DFT results

compound  symmetry  theory  remark  E_form [eV atom⁻¹]
monoclinic ScWN3  C2/m, #12  hybrid DFT (HSE06)  -  -0.95
La2NiSn  Pnma  BEEF-vdW  -  -0.62
AuSbS2  Pnma  r2SCAN+D3(BJ)  -  -0.13
trigonal MgTiCl6  P-3, #147  mBEEF  doubtful: it includes the strain energy of another functional's geometry  -1.85